DFT results

We ran r2SCAN meta-GGA on O on N's site in YAl3N4 (space group Cm) (an ordered alloy, on the 2a site with 2 Al + 2 Y neighbours at a mean 1.99 Å) (remark: this charge state isn't settled) and found that its nearest-neighbour O–Al distance, charge state 0 is 1.79 angstrom and its off-center displacement of O (charge state 0) is 0.29 angstrom.
When the P6₃mc phase of ZnO with 1.39% of its zinc atoms replaced by hafnium (5.9×10²⁰ cm⁻³) (periodic dopants in charge state q = 0, undoped lattice parameters from r2SCAN, w/o SOC) is calculated with LAK on r²SCAN geometries (remark: the same calculation in HSE06 missed its lab check), the Drude effective mass in the c direction of the dopant-free host with the same number of electrons in rigid bands is 0.458 m0 and the m*_opt ⊥ c (undoped host, rigid bands, same n) is 0.475 m0.